PtAl2 (platinum dialuminide) in Fm-3m, #225, interstitial I (I_i), lowest-energy site, I kicks out Pt and occupies its site, I coordinated by 8 Al and 1 Pt, host Pt displaced off-lattice, I referenced to gas-phase I2
functional: r2SCAN+rVV10 on rescaled r2SCAN geometries
remark: not checked against measurements; the lowest interstitial has a host atom off its site, which may take a high barrier to reach; in the undisturbed crystal it would dissolve less, bind to vacancies much more strongly and perhaps move faster
solution energy without ZPE correction: 2.04 eV
solution energy including r2SCAN zero-point energy: 2.05 eV

[Ce(C2O4)3(H2O)2]³⁻ in aqueous solution, distorted dodecahedral, doublet, ligand bound by 6 carboxyl O; ligand, in any protonation state: oxalate
functional: B3LYP-D4/C-PCM with no outer waters
length of the O–H bond to the most positive H atom: 0.970 Å
zero-point energy (ZPE): 321.2 kJ/mol
CN(Ce): 8

a-HfSiO4, reaction Hf-O + HBr → Hf-Br + H-O of one molecule with one Hf-O bond, at one representative 2.11 Å Hf–O bond, attacked Hf coordinated by 6 O, leaving O by 1 Si and 2 Hf at 92° and 135° to that bond
functional: r2SCAN+rVV10
remark: this method missed its lab check on reaction energies; a learned potential made the glass; other bonds change too; the search is unsure in glasses with a metal; the attacked bond doesn't fully break
ΔG_rxn (25 °C, each gas at 1 bar): 1.76 eV
ΔG_rxn (400 °C, each gas at 1 bar): 2.39 eV
ΔG_rxn (900 °C, each gas at 1 bar): 3.20 eV

hexagonal La2O3 in P-3m1, Hf on La's site next to Hf on La's site, charge +1, spin 1/2, about C1 symmetry, nucleus: La with 7 O at 2.39 to 2.63 Å, 4.01 Å from the atom with the most spin
functional: DD-PBE0 on HSE06 geometries
remark: this charge is never the stable one; the isotropic part lacks core polarization
isotropic part of the ¹³⁹La hyperfine tensor: 20.1 MHz
anisotropic ¹³⁹La hyperfine coupling constant b (A∥ = a + 2b): 0.53 MHz

cubic diamond (carbon), substitutional Pd (PdC), charge -1, spin 3/2, about Td symmetry, nucleus: C with 3 C at 1.49 Å and 1 Pd at 1.87 Å, 1.87 Å from the atom with the most spin, mean of 4 alike
functional: HSE
principal ¹³C hyperfine coupling constant of smallest magnitude: 0.47 MHz
intermediate-magnitude principal value of the ¹³C hyperfine tensor: 0.47 MHz
largest-magnitude principal value of the ¹³C hyperfine tensor: 39.9 MHz
core-polarization contribution to the ¹³C isotropic hyperfine coupling constant: -16.4 MHz

amorphous In-Ga oxide (In:Ga = 1:1), O atom (bonded to 2 In and 1 Ga; 3.08 Å from the defect) at an O vacancy holding one H (charge +1; as H on metal; the missing O was bonded to 3 In and 1 Ga; nearest metals In at 2.0 Å, In at 2.1 Å, Ga at 2.4 Å, In at 2.6 Å and In at 3.8 Å)
functional: LAK on r2SCAN geometries
remark: such values missed their lab check; a learned potential made the glass
NQCC C_Q for ¹⁷O: 4.38 MHz

amorphous ternary oxide containing indium and zinc in a mole ratio of 1 to 2, O atom (bonded to 2 In and 2 Zn; 3.31 Å from the defect) at interstitial H (charge -1; as a hydroxyl; nearest metals Zn at 2.3 Å, In at 2.4 Å, Zn at 2.5 Å, Zn at 2.6 Å and In at 3.1 Å)
functional: r²SCAN
remark: not checked against measurements; a learned potential made the glass; it may ionize in a larger cell; metals trap two of the electrons, and in HSE06 such forms are almost never as stable as charge +1; includes a lasting rearrangement of the glass; without the cell's charged background, about 0.2 eV higher per unit of positive charge; with the core hole its sign may differ
initial-state contribution to the O 1s binding energy shift from the average over O atoms in the defect-free film: -0.25 eV
initial-state ΔBE(O 1s) vs. the same atom without the defect: -0.44 eV

rearranged form of fluorinated α-Al2O3(1-102), with terminal F and bridging F, after adsorbing 3.3 HF per nm², periodic surface cell, 1.22 nm² in area
functional: r2SCAN+rVV10
remark: a rebuilt layer, which a real surface needn't reach
mean Bader charge of lifted surface Al bonded to 1 F from the added atoms, before modification: 2.62 e
mean Bader charge after the modification, lifted surface Al bonded to 1 F of the added atoms: 2.63 e
mean length of the intact back bonds to F, O before the modification (lifted surface Al bonded to 1 F of the added atoms): 1.809 Å
mean length of the intact back bonds to F, O after the modification (lifted surface Al bonded to 1 F of the added atoms): 1.817 Å

a single W adatom on two layers of pseudomorphic Cu on Ru(0001)
functional: transition-state theory on RPBE
remark: not checked against measurements; the adatom is metastable, as it's lower once it enters or rearranges the surface; it's partly embedded in the top layer; functionals disagree on its spin; the added element's arrangement is assumed; the prefactor is assumed, and may be tenfold off
kex per path, adatom ↔ surface atom (T = 25 °C): 5.9e+08 s⁻¹
kex per path, adatom ↔ surface atom (T = 100 °C): 4.7e+09 s⁻¹
kex per path, adatom ↔ surface atom (T = 250 °C): 5.6e+10 s⁻¹
kex per path, adatom ↔ surface atom (T = 400 °C): 2.3e+11 s⁻¹

hybrid organosilica glass (SiCOH) with CH2 substituted for one in four bridging oxygens (simulation cell Si32C16O48H32), reaction Si-O + CH3OH → Si-OCH3 + H-O of one molecule with one Si-O bond, one bond chosen as representative, 1.62 Å long, coordination 4 O at the attacked Si and 2 Si at the leaving O, angle at that O 128°
functional: transition-state theory on r2SCAN+rVV10
remark: not checked against measurements; the glass is a bond-switching model; may be several orders of magnitude too high; rough, as the saddle's unstable mode wasn't resolved; no tunnelling or back reaction
log10(k/s⁻¹) at 25 °C, with the molecule already next to the bond: -27.3
log₁₀ k_eff (effective rate per bond in s⁻¹, equilibrium with 1 bar gas, 25 °C): -27.3

NiAl (nickel monoaluminide) in Pm-3m, #221, random substitution of aluminum by niobium, 11.8 defects per 100 total sites or 24% of Al sites, initial moments parallel, no phonons, isotropic average, spin-up and spin-down conductivities summed
functional: r2SCAN + Kubo-Greenwood on PBEsol geometries
remark: spin mixing could raise it; this functional tends to overestimate metals' moments
residual resistivity ρ0: 114 μΩ cm
residual resistivity per unit defect concentration: 9.7 μΩ cm per % of sites

4H-SiC(000-1) with one H on each top C atom, after adsorbing 3.1 HF per nm², reaction HF(g) → HF(surface, split or whole), periodic surface cell, 0.98 nm² in area
functional: rev-vdW-DF2//r2SCAN+rVV10
remark: r2SCAN+rVV10 missed its lab check on metals; a rebuilt layer, which a real surface needn't reach; on the hexagonally stacked one of this polytype's two terraces
mean ΔE_rxn from zero up to this coverage: -1.17 eV
mean energy change of the reaction on going from 2.0 nm⁻² to this coverage: -1.93 eV

Si (elemental silicon), substitutional Au next to substitutional Bi (AuSi–BiSi), charge +1, spin 3/2, about C3v symmetry, nucleus: Au with 3 Si at 2.41 Å and 1 Bi at 2.75 Å, part of the defect and with the most spin
functional: PBEsol on HSE06 geometries
remark: the ground state is unsure; not a gapped ground state in this method
spin density integrated over the atom's Voronoi cell: 0.366 electrons

ZrSi2 (zirconium disilicide) in Cmcm, #63, bound S–vacancy pair, with the vacancy on the Si site,, energetically most favorable Si site, S adjacent to 8 Si and 4 Zr, including the cost of creating the vacancy, H2S as S source with H2 as by-product, elemental Si reference
functional: PBEsol on rescaled r2SCAN geometries
remark: not checked against measurements
solution energy without ZPE correction: 0.70 eV
solution energy including r2SCAN zero-point energy: 0.60 eV

amorphous ternary oxide containing indium and zinc in a mole ratio of 2 to 1, O atom (neighbours In at 2.08 Å (which has 5 O), In at 2.09 Å (5 O), In at 2.13 Å (5 O); 2.63 Å from the defect) at an O vacancy holding one H (charge +1; as H on metal; the missing O was bonded to 3 In and 1 Zn; nearest metals In at 2.1 Å, In at 2.2 Å, In at 2.5 Å, Zn at 2.7 Å and In at 3.6 Å)
functional: HSE06 ΔSCF on r2SCAN geometries
remark: not checked against measurements; a learned potential made the glass; includes a lasting rearrangement of the glass; without the cell's charged background, about 0.2 eV higher per unit of positive charge
O 1s binding energy relative to the average for oxygen in the defect-free film: -0.07 eV

In at the Mo(110)/Ru(0001) coincidence interface, one impurity atom per 1.05 nm², near-coincidence match of 15:16 surface cells, in-plane rotation 24.7°, misfit accommodated by straining the ruthenium 3% and 0.9%
functional: GGA-PBEsol
remark: not checked against measurements; an idealized interface, with no sites tried inside the Ru
min E_seg vs. substitutional solute in bulk Mo (E_seg < 0: segregation favored): -0.46 eV

amorphous SiO_x network with stoichiometry x = 1.5 (represented by Si44O66), one NH3 molecule, at one cell's bottleneck, in a ring of 9 Si and 6 O atoms, centred 1.85 Å from the nearest atom of the undisturbed glass, closest contact H to O 1.90 Å, at the transition state
functional: r2SCAN+rVV10
remark: the glass is a bond-switching model; for the intact gas, which may also react with the glass
q_Bader(molecule): 0.01 e
length of the molecule's longest bond: 1.019 Å
maximum displacement magnitude among the glass matrix atoms: 0.88 Å
deformation energy of the glass: 0.97 eV

bare, unpassivated (-111) surface of the monoclinic polymorph of HfO2, C atom (in C2H5; bonded to 3 H and C) of the adsorbed product of the step GaEt3 → GaEt2* + Et*, surface concentration Γ = 0.76 nm⁻²
functional: HSE06 ΔSCF on r2SCAN+rVV10 geometries
remark: its lab check passed, but had no case like this; the product may have lower forms
C 1s BE (vs. E_vac of the adsorbate-free surface, one-point calibration to experiment): 289.33 eV

In diffusion in bulk fcc Ir
functional: GGA-PBEsol
remark: the same calculation in r2SCAN missed its lab check
energy of In in the substitutional position above its ground-state configuration there: 0.00 eV
E(In_Ir + V_Ir pair) − E(most stable In state there): 1.52 eV

amorphous Ga2O3, O atom (bonded to 3 Ga; 3.78 Å from the defect) at an O vacancy with one H 2.9 Å away (charge -1; as H on metal; the missing O was bonded to 3 Ga; the metals nearest to the vacant site are Ga at 1.3 Å, Ga at 1.6 Å, Ga at 2.6 Å, Ga at 3.5 Å and Ga at 3.5 Å)
functional: r²SCAN
remark: not checked against measurements; a learned potential made the glass; metals trap two of the electrons; without the cell's charged background, about 0.2 eV higher per unit of positive charge; with the core hole its sign may differ
initial-state contribution to the O 1s binding energy shift from the average over O atoms in the defect-free film: -0.16 eV
initial-state ΔBE(O 1s) vs. the same atom without the defect: -0.26 eV

amorphous ternary oxide containing gallium and zinc in a mole ratio of 1 to 1, Ga atom (neighbours O at 1.79, 1.83, 1.90 and 1.93 Å; nearest metal Ga at 2.91 Å), pristine, quenched model 4
functional: r²SCAN
remark: not checked against measurements; a learned potential made the glass
initial-state contribution to the Ga 1s binding energy shift from the average over Ga atoms in the defect-free film: -0.04 eV

dangling bond on a Ge atom bonded to three Ge, with added OH, near the interface of GeO2 on Ge(001), 0.8 angstroms inside the germanium from interface 1
functional: HSE
remark: one site in one model; the site was built around H, so may be tight; a lower structure may be missing; not checked against measurements
E_pass with O2 and H2 molecules, EF at midgap of Ge, negative means exothermic: -2.77 eV
passivation energy with H2O, releasing 1/2 H2 (negative if exothermic, Fermi level at Ge midgap): -0.16 eV

defect complex of C_O and H near the interface of amorphous SiO2 on amorphous InGaZnO4, 2.2 Å into the a-InGaZnO4 from interface 2
functional: r²SCAN
remark: one site in one model; one charge is only metastable; the glass itself may hold the carrier; includes a wider rearrangement of the stack; the same calculation in HSE06 missed its lab check
Fermi level above the amorphous InGaZnO4 VBM at which charge states +1 and 0 have equal formation energy: 2.03 eV

SiH2(NHtBu)2 adsorbed on a free monolayer of MoS2, with one top S in 16 missing, associative (non-dissociative) adsorption at 0.72 nm⁻²
functional: r2SCAN+rVV10
d_min(H···S) for N-H···S hydrogen bonds donated by the adsorbate: 2.63 Å
largest change in Si–N bond distance upon adsorption: -0.010 Å

a-In–Ga–Zn–O with cation ratio In:Ga:Zn = 3:1:1, O atom (bonded to 2 In and 1 Ga at 1.82 to 2.20 Å), pristine, quenched model 6
functional: HSE06 on r2SCAN geometries
remark: such values missed their lab check; a learned potential made the glass
NQCC C_Q for ¹⁷O: 5.08 MHz

amorphous In2O3, In atom (bonded to 6 O; to 5 O without the defect; 3.13 Å from the defect) at two interstitial H from a split H2 (charge 0; as one H on metal and a hydroxyl; the metals nearest to either H are In at 1.9 Å, In at 2.1 Å, In at 2.6 Å, In at 2.6 Å and In at 3.1 Å)
functional: LAK on r2SCAN geometries
remark: such values missed their lab check, which had only other elements; a learned potential made the glass; includes a lasting rearrangement of the glass
C_Q(¹¹⁵In): 252 MHz

Cu_i near the a-Al2O3/a-InGa3Zn2O8 interface, on the a-InGa3Zn2O8 side, 1.0 Å from interface 2, bonds to O: 4 at charge +3, 2 at charge +1
functional: HSE
remark: one site in one model
net magnetic moment (spin only) in charge state +1: 0.00 μ_B
Cu–O bond length, the shortest bond of the Cu atom, in charge state +1: 1.917 Å
IAO partial charge on Cu (charge state +1): 0.79 e

decomposition of CH3CH2OH* to CH3CH2O* + H* on the (110) surface of molybdenum precovered with ethylbenzene at 1.7 molecules per square nanometer, 1.75 nm² cell, PhEt: ethylbenzene
functional: harmonic transition-state theory on rev-vdW-DF2
remark: this method missed its lab check on clean surfaces' barriers; the search may have missed a lower arrangement of the layer; any barrier to entering the layer is left out
log10(reaction probability per collision from the gas) at 300 °C, site blocking by the layer ignored: 0.0

Al on Ga's site with added H near the interface of amorphous Al2O3 on β-Ga2O3(-201), 0.5 Å into β-Ga2O3 from interface 1
functional: HISS
remark: one site in one model; shallow levels aren't counted
stable charge across the gap of β-Ga2O3: 1 e

individual Ir adatom on a bare (001)-oriented monoclinic WO3 substrate, no reaction with the surface
functional: GGA-PBEsol
remark: the same calculation in r2SCAN+rVV10 missed its lab check; an atom lies within the surface
E_bind vs. free atom (> 0 if bound): 4.75 eV

a-In–Ga–Zn–O with cation ratio In:Ga:Zn = 1:2:1, O atom (bonded to 1 In, 1 Ga and 1 Zn at 1.85 to 2.18 Å), pristine, quenched model 8
functional: HSE06 on r2SCAN geometries
remark: such values missed their lab check; a learned potential made the glass
NQCC C_Q for ¹⁷O: 6.31 MHz

amorphous In-Zn oxide (In:Zn = 1:3), O atom (bonded to 4 Zn; 3.07 Å from the defect) at an O vacancy holding two H (charge 0; as two H on metals; the missing O was bonded to 4 Zn; nearest metals Zn at 1.7 Å, Zn at 2.0 Å, Zn at 2.5 Å, Zn at 3.1 Å and Zn at 3.4 Å)
functional: HSE06 on r2SCAN geometries
remark: such values missed their lab check; a learned potential made the glass; includes a lasting rearrangement of the glass
NQCC C_Q for ¹⁷O: 1.53 MHz